Simulation summary

DFT (PBEsol) gives a 4-atom Ag nanocluster on Ru(0001) with O occupying 25% of the hcp hollows in a (2×2) superstructure (unreacted with the surface) (remark: the same calculation in r2SCAN+rVV10 missed its lab check) an energy of the heaped or upright form less the flat-lying form of 0.21 eV.
RPBE gives Ag6 cluster on Pt(111) (unreacted with the surface) (remark: the same calculation in r2SCAN+rVV10 missed its lab check) an energy of the heaped or upright form less the flat-lying form of 0.48 eV.
rev-vdW-DF2 gives the Cu_5 cluster on α-cristobalite SiO<sub>2</sub>(101) (2.4 OSiMe3/nm², 2.4 OH/nm²) (unreacted with the surface) (remark: the same calculation in r2SCAN+rVV10 missed its lab check; may include a change of the surface itself; an atom lies within the surface; the flat form isn't level) an energy of the heaped or upright form less the flat-lying form of -0.71 eV.
DFT (PBEsol) predicts that Ta3 adsorbed on single-layer 1T-HfS<sub>2</sub> (unreacted with the surface) (remark: the same calculation in r2SCAN+rVV10 missed its lab check; a much lower form may have been missed; rests on an intact structure that is metastable against reacting with the surface) has an energy of the heaped or upright form less the flat-lying form of 0.31 eV.